First-principles data

[r²SCAN] SrCaRhGa(11-20) surface [#160], 10.6 Å thin film: workfunction = 2.97 eV
[r2SCAN+rVV10] BaNi2Si(11-20) surface [#194], 10.0 Å thin film: workfunction = 2.82 eV
[HSE] HfRhNiZn [I-4m2], (100) surface, 6.0 Å film: workfunction = 4.08 eV
[optB88-vdW] Ti2NbGe6, (001) slab, ~14 Å slab cut parallel to {0001} of the hexagonal parent structure, with Zr occupying the outermost Ti sites: workfunction = 3.75 eV
[BEEF-vdW] Be4B [P4/nmm], (100) surface, 6.7 Å film: workfunction = 4.89 eV
[HSE03] VPd, (001) slab, slab thickness of about 12 Å: workfunction = 4.93 eV
[HSE] Pt3Cu(110) surface [#123], 7.7 Å thin film: workfunction = 5.44 eV
[HSE] MgScIr2Ga2, (11-20) slab, slab thickness of about 9 Å: workfunction = 4.39 eV
[GGA-PBEsol] Nb6Mo(100) surface [#12], 10.2 Å thin film: workfunction = 4.01 eV
[r²SCAN] SrPdAuSi2(100) surface [#119], 8.7 Å thin film: workfunction = 3.92 eV
[GGA-PBEsol] hexagonal zirconium(II) oxide(10-10) surface, 12.1 Å thin film: workfunction = 3.60 eV
[HSE] Sc4FeGa(010) surface [#15], 11.5 Å thin film: workfunction = 3.33 eV
[GGA-PBEsol] Fe3Ni(0001) surface [#166], 4.8 Å thin film: workfunction = 4.28 eV
[mBEEF] PtPd3(100) surface [#139], 7.8 Å thin film: workfunction = 5.28 eV
[r2SCAN+SOC] La2RuSi(11-20) surface [#160], 8.4 Å thin film: workfunction = 3.04 eV
[v2-sregTM] CaAuIn(100) surface [#62], 7.3 Å thin film: workfunction = 2.88 eV
[GGA-PBEsol] MoPt5, (010) slab, thickness of about 12 Å, with substitution of the outermost Pt by Au: workfunction = 5.34 eV
[GGA-PBEsol] Ca2LaAg2Ge2, (11-20) slab, approximately 11 Å thick, indexed in the unit cell of the ordered structure: workfunction = 3.32 eV
[GGA-PBEsol] YScSn(001) surface [#129], 8.1 Å thin film: workfunction = 3.06 eV
[GGA-PBEsol] TiMn2Pt3(010) surface [#65], 17.7 Å thin film (remark: not the ground state): workfunction = 4.65 eV
[HSE] Th2Al2C3(010) surface [#58], 11.5 Å thin film: workfunction = 2.95 eV
[OFR2] Ir3Zn2Ga [Cmmm], (010) surface, 6.4 Å film: workfunction = 4.95 eV
[HLE17] V9Ir(100) surface [#12], 12.0 Å thin film: workfunction = 4.01 eV
[r²SCAN] MnNi3(100) surface [#139], 7.0 Å thin film: workfunction = 4.46 eV